At the PBE+D3(BJ) level, As substituting for S (next to 3 Ga) in InGaS2 (P-3m1) (25% As) (remark: doubtful) shows a total magnetic moment per cell of 0.172 Bohr magnetons and a largest on-site spin moment of 0.035 Bohr magnetons.
At the GGA-PBE level, a neutral Be-on-S antisite (next to 3 Be and 1 Zn) in BeZnS2 (P3m1) (under -3% of biaxial strain in the (0001) plane, 36-atom cell) shows a total magnetic moment per cell of 1.997 Bohr magnetons and a largest on-site spin moment of 0.365 Bohr magnetons.
At the LDA level, a neutral gallium monovacancy (site 4 of 4) in Ga₄Te₂SeS (P3m1, no. 156) (32-atom host supercell) (remark: doubtful) shows a total magnetic moment per cell of 0.014 Bohr magnetons and a largest on-site spin moment of 0.003 Bohr magnetons.
According to rSCAN, a neutral Hf vacancy in anatase HfO2 (I41/amd) (30-atom cell) has a total magnetic moment per cell of 4 Bohr magnetons and a largest on-site spin moment of 0.624 Bohr magnetons.
At the r2SCAN+rVV10 level, a germanium-on-aluminum substitution in In₂AlGaSSe₃ (P3m1, no. 156) (substituted fraction x = 1/4) (remark: doubtful: the moment doesn't fit the electron count, so bands are partly filled on this k-mesh) shows a total magnetic moment per cell of 0.556 Bohr magnetons and a largest on-site spin moment of 0.103 Bohr magnetons.
At the LDA level, Al substituting for Sn in Mg3ZnSn2O8 (R-3m) (1 in 4) shows a total magnetic moment per cell of 0.998 Bohr magnetons and a largest on-site spin moment of 0.087 Bohr magnetons.
According to GGA-PBE, a neutral beryllium monovacancy in KBBF (KBe₂BO₃F₂) (36-atom host supercell) has a total magnetic moment per cell of 2 Bohr magnetons and a largest on-site spin moment of 0.310 Bohr magnetons.
According to LDA, an indium-on-silicon substitution (site 4 of 5) in ordered Ge₀.₅Si₂.₅N₄ (Pm, no. 6) (substituted fraction x = 1/10) (remark: doubtful: the moment doesn't fit the electron count, so bands are partly filled on this k-mesh) has a total magnetic moment per cell of 0.665 Bohr magnetons and a largest on-site spin moment of 0.208 Bohr magnetons.
According to GGA-PBEsol, a neutral silicon monovacancy in ε-iron monosilicide (32-atom host supercell) (remark: doubtful: the moment doesn't fit the electron count, so bands are partly filled on this k-mesh) has a total magnetic moment per cell of 4.17 Bohr magnetons and a largest on-site spin moment of 0.991 Bohr magnetons.
At the GGA-PBEsol level, a barium-on-potassium substitution in KBr (potassium bromide) (R3̄m, no. 166) (6.25% Ba-doped, under -2.4% (111) epitaxial strain) (remark: doubtful: the moment doesn't fit the electron count, so bands are partly filled on this k-mesh) shows a total magnetic moment per cell of 0.742 Bohr magnetons and a largest on-site spin moment of 0.085 Bohr magnetons.
According to PBE+D3(BJ), a neutral aluminum monovacancy (site 2 of 3) in ordered In₀.₅Al₁.₅O₃ (R3, no. 146) (40-atom host supercell) has a total magnetic moment per cell of 2.999 Bohr magnetons and a largest on-site spin moment of 0.423 Bohr magnetons.
At the r²SCAN level, a neutral fluorine monovacancy in HfSF₂ (P4/mmm, no. 123) (32-atom host supercell) shows a total magnetic moment per cell of 1 Bohr magnetons and a largest on-site spin moment of 0.072 Bohr magnetons.
At the GGA-PBE level, a germanium-on-antimony substitution in ilmenite potassium metaantimonate (substituted fraction x = 1/8) shows a total magnetic moment per cell of 1 Bohr magnetons and a largest on-site spin moment of 0.137 Bohr magnetons.
At the LDA level, a neutral Fe vacancy in a sheet of FePS3 (30-atom cell) shows a total magnetic moment per cell of 1.999 Bohr magnetons and a largest on-site spin moment of 0.434 Bohr magnetons.
According to GGA-PBEsol, Au substituting for Zn in MgZnTe2 (P-4m2) (1 in 8) (remark: doubtful: the moment doesn't fit the electron count, so bands are partly filled on this k-mesh) has a total magnetic moment per cell of 0.622 Bohr magnetons and a largest on-site spin moment of 0.077 Bohr magnetons.
According to r²SCAN, a neutral Cl vacancy in K2BrCl (P4/mmm) (32-atom cell) has a total magnetic moment per cell of 1.003 Bohr magnetons and a largest on-site spin moment of 0.011 Bohr magnetons.
At the GGA-PBEsol level, a tantalum-on-tin substitution in ordered Sn₀.₅Si₀.₅O₂ (I4₁/amd, no. 141) (doped with 25% tantalum) (remark: doubtful) shows a total magnetic moment per cell of 0.249 Bohr magnetons and a largest on-site spin moment of 0.054 Bohr magnetons.
At the PBE+D3(BJ) level, a niobium-on-tungsten substitution (site 1 of 2) in WMoS₃Se (P3m1, no. 156) (doped with 16.7% niobium) (remark: doubtful) shows a total magnetic moment per cell of 0.196 Bohr magnetons and a largest on-site spin moment of 0.037 Bohr magnetons.
According to WC, a neutral fluorine monovacancy in rhombohedral lanthanum oxyfluoride (R3̄m, no. 166) (24-atom host supercell) has a total magnetic moment per cell of 1 Bohr magnetons and a largest on-site spin moment of 0.166 Bohr magnetons.
At the GGA-PBEsol level, a neutral Al vacancy (4-fold site) in Al4GeO8 (C2/m) (26-atom cell) shows a total magnetic moment per cell of 3 Bohr magnetons and a largest on-site spin moment of 0.538 Bohr magnetons.
At the optB88-vdW level, Sb substituting for Ti in dolomite-type BaB2TiO6 (R-3) (1 in 4) shows a total magnetic moment per cell of 0.966 Bohr magnetons and a largest on-site spin moment of 0.255 Bohr magnetons.
According to revPBE+D3(BJ), a lithium-on-beryllium substitution in bromellite (beryllium oxide) (12.5% Li-doped, under +2.4% (0001) epitaxial strain) has a total magnetic moment per cell of 1 Bohr magnetons and a largest on-site spin moment of 0.245 Bohr magnetons.
At the GGA-PBE level, a zinc-on-indium substitution in InGaS₃ (R3c, no. 161) (substituted fraction x = 1/6) shows a total magnetic moment per cell of 0.959 Bohr magnetons and a largest on-site spin moment of 0.068 Bohr magnetons.
According to r2SCAN+D4, P substituting for S (site 1 of 5) in Zn6S5Se (Cm) (1 in 10) (remark: doubtful) has a total magnetic moment per cell of 0.226 Bohr magnetons and a largest on-site spin moment of 0.047 Bohr magnetons.